Computed values

Compound; System; Theory; Remark; Result
a-SiO2 slab with 4.1 surface OH per nm²; "reaction Mo(cht)(CO)3 → Mo(cht)(CO)2* + CO (Mo(cht)(CO)3 = tricarbonyl(cycloheptatriene)molybdenum) at a full inhibitor layer of acetic acid (bound by AcOH + OH* → C2H3O2* + H2O; 3.4 per nm²), less one molecule per cell,, supercell area 1.45 nm², p_gas = 10 Pa"; transition-state theory on r2SCAN+rVV10; "not checked against measurements; from a constrained structure, not a true saddle; one patch of a glass that a learned potential made; the slab has a lower form; with estimated vibrations"; "lg(r_net / s⁻¹) per site, competing pathways excluded, T = 150 °C -18.6; lg(r_net / s⁻¹) per site, competing pathways excluded, T = 250 °C -15.3; lg(r_net / s⁻¹) per site, competing pathways excluded, T = 350 °C -13.0"
amorphous Si3N4 with 4.3 NH2 and 4.3 NH per nm²; "reaction N-H* + MoCl5 → N-MoCl4* + HCl at a full inhibitor layer of butylamine (bound by BuNH2 → C4H11N*; 1.7 per nm²), 1.16 nm² cell, gas at 10 Pa"; transition-state theory on HSE06-D3(BJ)//r2SCAN+rVV10; "not checked against measurements; an unconfirmed saddle; its edge-sharing tetrahedra may be unusually reactive; its electronic state is in doubt; one patch of a glass that a learned potential made; the separated products may be too high; the slab has a lower form; with estimated vibrations"; "lg(r_net / s⁻¹) per site, competing pathways excluded, T = 250 °C 4.0; lg(r_net / s⁻¹) per site, competing pathways excluded, T = 400 °C 4.1; lg(r_net / s⁻¹) per site, competing pathways excluded, T = 550 °C 4.0"
pristine Pt(111); "reaction Hacac → acac* + H* (by O-H scission; Hacac = acetylacetone (enol)), supercell area 1.07 nm², p_gas = 10 Pa"; transition-state theory on rev-vdW-DF2//r2SCAN+rVV10; "this method missed its lab check on sticking probabilities; assumes that the H is carried off; its electronic state is in doubt"; "lg(r_net / s⁻¹) per site, competing pathways excluded, T = 150 °C 4.4; lg(r_net / s⁻¹) per site, competing pathways excluded, T = 250 °C 4.1; lg(r_net / s⁻¹) per site, competing pathways excluded, T = 350 °C 3.6; lg(r_net / s⁻¹) per site, competing pathways excluded, T = 450 °C 3.1"
a-HfO2 slab with 6.7 surface OH per nm²; "reaction Hf(NEtMe)4 → HfC12H32N4(H)* (in which the surface's O-H bond parts, with what it took from the surface in brackets; Hf(NEtMe)4 = tetrakis(ethylmethylamido)hafnium) at a full inhibitor layer of aniline (bound by aniline + OH* → C6H6N* + H2O; 4.2 per nm²), less one molecule per cell,, supercell area 1.19 nm², p_gas = 10 Pa"; transition-state theory on rev-vdW-DF2//r2SCAN+rVV10; "not checked against measurements; crowded by its periodic images; one patch of a glass that a learned potential made; the product can fall back, so it assumes a further step that takes 1 s; with estimated vibrations"; "lg(r_net / s⁻¹) per site, competing pathways excluded, T = 150 °C -8.9; lg(r_net / s⁻¹) per site, competing pathways excluded, T = 250 °C -11.1; lg(r_net / s⁻¹) per site, competing pathways excluded, T = 350 °C -12.6"
a-Al2O3 slab with 7.2 surface OH per nm²; "reaction MoCl5 → MoCl4* + Cl* at a full inhibitor layer of methanesulfonic acid (bound by MeSO3H + OH* → CH3SO3* + H2O; 3.6 per nm²), supercell area 1.11 nm², p_gas = 10 Pa"; transition-state theory on rev-vdW-DF2//r2SCAN+rVV10; "not checked against measurements; a surface atom is drawn up, over an unknown barrier; one patch of a glass that a learned potential made; the product can fall back, so it assumes a further step that takes 1 s; the slab has a lower form; with estimated vibrations"; "lg(r_net / s⁻¹) per site, competing pathways excluded, T = 250 °C -21.0; lg(r_net / s⁻¹) per site, competing pathways excluded, T = 400 °C -16.9; lg(r_net / s⁻¹) per site, competing pathways excluded, T = 550 °C -15.0"
pristine Ru(0001); "reaction Ru(EtCp)(dmpd) → C14H19Ru* + H* (by C-H scission; Ru(EtCp)(dmpd) = (2,4-dimethylpentadienyl)(ethylcyclopentadienyl)ruthenium) at a full inhibitor layer of butanal (bound by butanal → C4H7O* + ½ H2; 3.8 per nm²), supercell area 1.57 nm², p_gas = 10 Pa"; transition-state theory on rev-vdW-DF2//r2SCAN+rVV10; "not checked against measurements; assumes that the H is carried off; with estimated vibrations"; "lg(r_net / s⁻¹) per site, competing pathways excluded, T = 150 °C -9.1; lg(r_net / s⁻¹) per site, competing pathways excluded, T = 250 °C -7.6; lg(r_net / s⁻¹) per site, competing pathways excluded, T = 350 °C -6.5"
bare TiN(100); "reaction [C4H7O]* + Ru(dmbd)(CO)3 → [C4H7O]Ru(dmbd)(CO)2* + CO (Ru(dmbd)(CO)3 = tricarbonyl(2,3-dimethylbutadiene)ruthenium) at a full inhibitor layer of butanal (bound by butanal → C4H7O* + ½ H2; 5.6 per nm²), less one molecule per cell,, 1.78 nm² cell, gas at 10 Pa"; transition-state theory on rev-vdW-DF2//r2SCAN+rVV10; "not checked against measurements; from a constrained structure, not a true saddle; its electronic state is in doubt; the final products' energy is unknown; with estimated vibrations"; "lg(r_net / s⁻¹) per site, competing pathways excluded, T = 150 °C -44.9; lg(r_net / s⁻¹) per site, competing pathways excluded, T = 250 °C -37.0; lg(r_net / s⁻¹) per site, competing pathways excluded, T = 350 °C -31.6"
bare Cu(111); "reaction MoCp2H2 → C10H11Mo* + H* (by C-H scission; MoCp2H2 = bis(cyclopentadienyl)dihydridomolybdenum), 0.88 nm² cell, gas at 10 Pa"; transition-state theory on optB88-vdW//r2SCAN+rVV10; "r2SCAN+rVV10 missed its lab check on sticking probabilities; assumes that the H is carried off; with estimated vibrations"; "lg(r_net / s⁻¹) per site, competing pathways excluded, T = 150 °C 2.8; lg(r_net / s⁻¹) per site, competing pathways excluded, T = 250 °C 3.0; lg(r_net / s⁻¹) per site, competing pathways excluded, T = 350 °C 2.5; lg(r_net / s⁻¹) per site, competing pathways excluded, T = 450 °C 2.1"
AlN(0001) fully covered by NH2 and NH3 in a 3:1 ratio, one per top Al site; reaction N-H* + hexyne → N-(hexyne·H)* (hexyne = 3-hexyne), supercell area 1.00 nm², p_gas = 10 Pa; transition-state theory on optB88-vdW//r2SCAN+rVV10; "r2SCAN+rVV10 missed its lab check on sticking probabilities; a higher saddle may lie on the way; a lower path may exist; the polar slab has an unscreened field; the product can fall back, so it assumes a further step that takes 1 s"; "lg(r_net / s⁻¹) per site, competing pathways excluded, T = 150 °C -16.2; lg(r_net / s⁻¹) per site, competing pathways excluded, T = 250 °C -13.4; lg(r_net / s⁻¹) per site, competing pathways excluded, T = 350 °C -12.0; lg(r_net / s⁻¹) per site, competing pathways excluded, T = 450 °C -12.2"
pristine Mo(110); "reaction IiPr → C9H15N2* + H* (by C-H scission; IiPr = 1,3-diisopropylimidazol-2-ylidene), supercell area 1.12 nm², p_gas = 10 Pa"; transition-state theory on r2SCAN+rVV10; "this method missed its lab check on sticking probabilities; assumes that the H is carried off"; "lg(r_net / s⁻¹) per site, competing pathways excluded, T = 150 °C 4.2; lg(r_net / s⁻¹) per site, competing pathways excluded, T = 250 °C 4.3; lg(r_net / s⁻¹) per site, competing pathways excluded, T = 350 °C 4.2; lg(r_net / s⁻¹) per site, competing pathways excluded, T = 450 °C 4.2"
bare W(110); "reaction [C5H7O2]* + HfCp(OMe)3 → OMe* + [C5H7O2]Hf(C5H5)(OMe)2* (HfCp(OMe)3 = (cyclopentadienyl)trimethoxohafnium) at a full inhibitor layer of acetylacetone (enol) (bound by Hacac → C5H7O2* + ½ H2; 2.7 per nm²), 1.48 nm² cell, gas at 10 Pa"; transition-state theory on rev-vdW-DF2//r2SCAN+rVV10; "not checked against measurements; the product can fall back, so it assumes a further step that takes 1 s; with estimated vibrations"; "lg(r_net / s⁻¹) per site, competing pathways excluded, T = 150 °C -30.0; lg(r_net / s⁻¹) per site, competing pathways excluded, T = 250 °C -27.9; lg(r_net / s⁻¹) per site, competing pathways excluded, T = 350 °C -26.5"
bare TiSi2(001) in the C54 phase; reaction HfCl4 → HfCl3* + Cl*, supercell area 1.57 nm², p_gas = 10 Pa; transition-state theory on r2SCAN+rVV10; "this method missed its lab check on sticking probabilities; an unconfirmed saddle; other bonds change too; the product can fall back, so it assumes a further step that takes 1 s; the product is barely a minimum; the saddle may be that of another motion; the slab has a lower form; with estimated vibrations"; "lg(r_net / s⁻¹) per site, competing pathways excluded, T = 150 °C -0.9; lg(r_net / s⁻¹) per site, competing pathways excluded, T = 250 °C -0.6; lg(r_net / s⁻¹) per site, competing pathways excluded, T = 350 °C -0.5; lg(r_net / s⁻¹) per site, competing pathways excluded, T = 450 °C -0.4"